DFT results

A surface Mo atom (bonded to O and 10 Mo, and to Cl of the adsorbate; 1.1 Å below the adsorbate-free surface's top heavy atom; one of 4 alike) beside reacted WCl5 (split into Cl4W (on Mo and O) and Cl (on Mo)) on Mo(110), with half a layer of O in threefold hollows (2×1) (coverage 0.89 per nm²) was studied in PBEsol ΔSCF on r2SCAN+rVV10 geometries (remark: its lab check passed, but had no case like this; other products may be lower), where its Mo 3d5/2 core-level binding energy (CLBE, Fermi-level reference, aligned to one measured peak) equals 228.04 eV and its ΔE_B(Mo 3d5/2) relative to the substrate line equals 0.15 eV.